| Formula | Case | Theory | Remark | Result |
|---|---|---|---|---|
| free-standing (111) slab of polar orthorhombic (Pca21) HfO₂ with 5 cation layers | polar axis along c, 1 HF adsorbed on each surface per 45 Å² cell | r2SCAN on r2SCAN+rVV10 geometries | not checked against measurements; includes the effect of the field from its faces' net charge | surface excess energy per unit area relative to the parent crystal and gaseous HF at 0 K, averaged over both sides 0.716 J/m^2; energy measured from the monoclinic (P21/c) bulk and a reservoir of free HF at 0 K 262.3 meV per cation; average adsorption energy E_ads per HF molecule, referenced to the clean slab (negative if favourable) -2.204 eV |
| free-standing (001) slab of polar orthorhombic (Pca21) ZrO₂ with 6 cation layers | bulk P ∥ c, 1×2 cell, 1 × [F⁻(ads) on the +P face, substitutional F_O on the −P face] per 53 Å² cell | PBEsol on r2SCAN+rVV10 geometries | not checked against measurements; includes the effect of the field from its faces' net charge | surface excess energy per unit area, averaged over the top and bottom surfaces and referenced to the crystal and free HF and H₂O at 0 K 1.266 J/m^2; E_rel w.r.t. bulk monoclinic P21/c, HF(g) and H₂O(g) at 0 K 403.9 meV per cation |
| a free-standing (001) film of 8 cation layers cut from tetragonal (P42/nmc) Hf0.5Zr0.5O2 | indexed on a 3.6 × 3.6 × 5.2 Å cell, Hf and Zr in alternate planes, with 2 × (O replaced by 2 F) on each face per 26 Å² cell | one-shot HSE06 on r2SCAN+rVV10 orbitals and geometries | not checked against measurements; the film left that phase as it relaxed, and what it became depends on the search | surface excess energy per unit area, averaged over the top and bottom surfaces and referenced to the crystal and free HF and H₂O at 0 K -1.203 J/m^2; E_rel w.r.t. bulk monoclinic P21/c, HF(g) and H₂O(g) at 0 K -115.1 meV per cation; formation energy of the F-substituted slab from the clean slab and HF with loss of H₂O, per O replaced by 2 F (negative if favourable) -2.002 eV |